DFT-r2SCAN run on non-crystalline In-Zn oxide of metal composition In:Zn = 1:5, O atom (bonded to 1 In and 3 Zn; 2.93 Å from the defect) at an O vacancy holding one H (charge +1; as H on metal; the missing O was bonded to 2 In and 2 Zn; nearest metals Zn at 2.0 Å, In at 2.2 Å, Zn at 2.3 Å, In at 2.4 Å and In at 2.8 Å) (remark: not checked against measurements; a learned potential made the glass; without the cell's charged background, about 0.2 eV higher per unit of positive charge; with the core hole its sign may differ) finished: initial-state O 1s binding-energy shift (relative to its element's mean in the defect-free film) = 0.14 eV, initial-state O 1s binding-energy shift (relative to the same atom without the defect) = 0.24 eV
DFT-r2SCAN run on non-crystalline Ga-Zn oxide of metal composition Ga:Zn = 5:1, O atom (bonded to 3 Ga; 2.77 Å from the defect) at an O vacancy (charge 0; the missing O was bonded to 3 Ga; nearest metals Ga at 1.5 Å, Ga at 1.5 Å, Ga at 2.4 Å, Ga at 2.9 Å and Ga at 3.3 Å) (remark: not checked against measurements; a learned potential made the glass; with the core hole its sign may differ) finished: initial-state O 1s binding-energy shift (relative to its element's mean in the defect-free film) = -0.04 eV, initial-state O 1s binding-energy shift (relative to the same atom without the defect) = 0.12 eV
DFT-r2SCAN run on non-crystalline Ga-Zn oxide of metal composition Ga:Zn = 2:1, O atom (bonded to 2 Ga and 1 Zn; 3.66 Å from the defect) at interstitial H (charge +1; as a hydroxyl; nearest metals Zn at 2.3 Å, Ga at 2.4 Å, Zn at 2.5 Å, Ga at 2.7 Å and Ga at 3.2 Å) (remark: not checked against measurements; a learned potential made the glass; includes a lasting rearrangement of the glass; without the cell's charged background, about 0.2 eV higher per unit of positive charge; with the core hole its sign may differ) finished: initial-state O 1s binding-energy shift (relative to its element's mean in the defect-free film) = 0.07 eV, initial-state O 1s binding-energy shift (relative to the same atom without the defect) = 0.10 eV
DFT-r2SCAN run on amorphous oxide with a metal composition of In:Ga:Zn = 2:3:1, O atom (bonded to 2 In and 1 Ga; 3.32 Å from the defect) at an O vacancy (charge +2; the missing O was bonded to 2 In and 1 Ga; nearest metals In at 1.7 Å, Ga at 2.1 Å, In at 2.5 Å, Ga at 2.8 Å and Zn at 3.0 Å) (remark: not checked against measurements; a learned potential made the glass; includes a lasting rearrangement of the glass; without the cell's charged background, about 0.2 eV higher per unit of positive charge; with the core hole its sign may differ) finished: initial-state O 1s binding-energy shift (relative to its element's mean in the defect-free film) = -0.39 eV, initial-state O 1s binding-energy shift (relative to the same atom without the defect) = -0.13 eV
DFT-r2SCAN run on amorphous oxide with a metal composition of In:Ga:Zn = 1:2:1, O atom (bonded to 2 Ga and 2 Zn; 3.10 Å from the defect) at an O vacancy (charge 0; the missing O was bonded to 1 In and 2 Ga; nearest metals Ga at 1.6 Å, In at 1.9 Å, Ga at 2.4 Å, Zn at 2.8 Å and In at 3.6 Å) (remark: not checked against measurements; a learned potential made the glass; with the core hole its sign may differ) finished: initial-state O 1s binding-energy shift (relative to its element's mean in the defect-free film) = -0.28 eV, initial-state O 1s binding-energy shift (relative to the same atom without the defect) = -0.23 eV
DFT-r2SCAN run on non-crystalline In-Zn oxide of metal composition In:Zn = 5:1, O atom (bonded to 4 In; 2.98 Å from the defect) at an O vacancy holding two H (charge +2; as one H on metal and a hydroxyl; the missing O was bonded to 3 In; nearest metals In at 2.0 Å, In at 2.3 Å, In at 2.7 Å, Zn at 2.8 Å and In at 3.5 Å) (remark: not checked against measurements; a learned potential made the glass; without the cell's charged background, about 0.2 eV higher per unit of positive charge; with the core hole its sign may differ) finished: initial-state O 1s binding-energy shift (relative to its element's mean in the defect-free film) = 0.26 eV, initial-state O 1s binding-energy shift (relative to the same atom without the defect) = -0.03 eV
DFT-r2SCAN run on amorphous oxide with a metal composition of In:Ga:Zn = 3:1:1, O atom (bonded to 3 In and 1 Ga; 2.57 Å from the defect) at interstitial H (charge -1; as H on metal; nearest metals In at 1.8 Å, In at 2.3 Å, In at 2.7 Å, In at 3.0 Å and Ga at 3.2 Å) (remark: not checked against measurements; a learned potential made the glass; usually not the lowest form at this charge; without the cell's charged background, about 0.2 eV higher per unit of positive charge; with the core hole its sign may differ) finished: initial-state O 1s binding-energy shift (relative to its element's mean in the defect-free film) = 0.39 eV, initial-state O 1s binding-energy shift (relative to the same atom without the defect) = -0.30 eV
DFT-r2SCAN run on non-crystalline In-Zn oxide of metal composition In:Zn = 1:2, O atom (bonded to 2 In and 1 Zn; to 2 In and 2 Zn without the defect; 2.74 Å from the defect) at an O vacancy with one H 2.6 Å away (charge -1; as H on metal; the missing O was bonded to 2 In and 1 Zn; the metals nearest to the vacant site are Zn at 1.7 Å, In at 1.7 Å, In at 1.9 Å, In at 3.2 Å and Zn at 3.7 Å) (remark: not checked against measurements; a learned potential made the glass; metals trap two of the electrons, and in HSE06 such forms are almost never as stable as charge +1; without the cell's charged background, about 0.2 eV higher per unit of positive charge; with the core hole its sign may differ) finished: initial-state O 1s binding-energy shift (relative to its element's mean in the defect-free film) = -0.20 eV, initial-state O 1s binding-energy shift (relative to the same atom without the defect) = -0.31 eV
DFT-r2SCAN run on amorphous Ga-Zn oxide (Ga:Zn = 1:2), O atom (neighbours Ga at 1.89 Å (which has 5 O), Zn at 1.96 Å (3 O), Zn at 1.97 Å (4 O), Zn at 2.02 Å (4 O); 2.76 Å from the defect) at an O vacancy holding one H (charge +1; as H on metal; the missing O was bonded to 1 Ga and 2 Zn; nearest metals Ga at 1.7 Å, Zn at 1.9 Å, Zn at 3.3 Å, Zn at 3.3 Å and Ga at 3.3 Å) (remark: not checked against measurements; a learned potential made the glass; without the cell's charged background, about 0.2 eV higher per unit of positive charge; with the core hole its sign may differ) finished: initial-state O 1s binding-energy shift (relative to its element's mean in the defect-free film) = 0.06 eV, initial-state O 1s binding-energy shift (relative to the same atom without the defect) = 0.38 eV
DFT-r2SCAN run on non-crystalline Ga-Zn oxide of metal composition Ga:Zn = 1:1, O atom (bonded to 2 Ga and 1 Zn; 2.61 Å from the defect) at an O vacancy holding one H (charge +1; as H on metal; the missing O was bonded to 1 Ga and 3 Zn; nearest metals Zn at 2.0 Å, Zn at 2.0 Å, Ga at 2.1 Å, Zn at 2.1 Å and Ga at 3.2 Å) (remark: not checked against measurements; a learned potential made the glass; without the cell's charged background, about 0.2 eV higher per unit of positive charge; with the core hole its sign may differ) finished: initial-state O 1s binding-energy shift (relative to its element's mean in the defect-free film) = 0.14 eV, initial-state O 1s binding-energy shift (relative to the same atom without the defect) = -0.05 eV
DFT-r2SCAN run on Ga2O3 in the amorphous state, O atom (bonded to 3 Ga; 3.63 Å from the defect) at interstitial H (charge +1; as a hydroxyl; nearest metals Ga at 2.4 Å, Ga at 2.4 Å, Ga at 2.6 Å, Ga at 2.7 Å and Ga at 3.4 Å) (remark: not checked against measurements; a learned potential made the glass; without the cell's charged background, about 0.2 eV higher per unit of positive charge; with the core hole its sign may differ) finished: initial-state O 1s binding-energy shift (relative to its element's mean in the defect-free film) = 0.73 eV, initial-state O 1s binding-energy shift (relative to the same atom without the defect) = 0.18 eV
DFT-r2SCAN run on amorphous oxide with a metal composition of In:Ga:Zn = 5:1:6, O atom (neighbours Ga at 2.07 Å (which has 4 O), In at 2.16 Å (4 O), In at 2.18 Å (5 O), Zn at 2.18 Å (5 O); 2.15 Å from the defect) at an O vacancy (charge 0; the missing O was bonded to 2 In and 1 Ga; nearest metals In at 1.6 Å, Ga at 1.7 Å, In at 2.4 Å, Zn at 3.3 Å and In at 3.6 Å) (remark: not checked against measurements; a learned potential made the glass; it may ionize in a larger cell; with the core hole its sign may differ) finished: initial-state O 1s binding-energy shift (relative to its element's mean in the defect-free film) = 0.72 eV, initial-state O 1s binding-energy shift (relative to the same atom without the defect) = 0.74 eV